Simulation summary

* PtS3Se3Sn2, neutral sulfur vacancy defect (Vac_S) (site 1 of 3) in a sheet, 27-atom cell, from the pure elements: r2SCAN+SOC (remark: doubtful: it includes the strain energy of another functional's geometry) formation energy 2.03 eV
* Ti2AlN (Cmcm), neutral Ti vacancy, under -0.5% of biaxial strain in the (10-10) plane (on the ordered crystal's own axes), 32-atom cell, from the pure elements: GGA-PBE (remark: doubtful: it includes the strain energy of another functional's geometry) formation energy 3.54 eV
* tetragonal ordered Sc0.5Al0.5N (#123), neutral scandium vacancy defect (Vac_Sc), 32-atom cell, from the pure elements: PET-OMat-S (machine-learned potential) formation energy 8.98 eV
* trigonal ordered Cd0.5Zn0.5O (#156), neutral interstitial lithium (Li_i), 36-atom cell, from the pure elements: PBEsol+D3(BJ) (remark: doubtful: it includes the strain energy of another functional's geometry) formation energy -1.82 eV
* hexagonal ordered Mg0.625Hg0.375 (#193), neutral mercury-on-magnesium antisite (Hg_Mg) (8-fold site), 32-atom cell, Hg-rich: GGA-PBE formation energy 0.11 eV
* cubic ordered BaZr0.5Ti0.5O3 (#225), neutral zirconium vacancy defect (Vac_Zr), 40-atom cell, from the pure elements: SevenNet-l3i5 (machine-learned potential) formation energy 14.38 eV
* triclinic ordered Si0.5Sn0.5 (#1), neutral tin self-interstitial (Sn_i), 24-atom cell, Si-rich: GGA-PBE (remark: doubtful: it includes the strain energy of another functional's geometry) formation energy 1.86 eV
* monoclinic LaO8Ta2Y (#3), neutral yttrium-on-tantalum antisite (Y_Ta) (site 1 of 2), 24-atom cell, from the pure elements: MACE-MPA-0 (machine-learned potential) formation energy 3.46 eV